According to DFT (PBEsol), CaCd5As4 (space group P-3m1) (lattice fixed to that of CaMg5As4) has a DOS within ~0.2 eV of EF of 0.154 states/eV per atom.
According to WC, Mn2CuGaN (space group P4/mmm) (remark: not the ground state) has a DOS within ~0.2 eV of EF of 0.643 states/eV per atom, a spin polarization P close to the Fermi level of -24.77 % and a largest local magnetic moment (spin contribution) of 2.970 Bohr magnetons.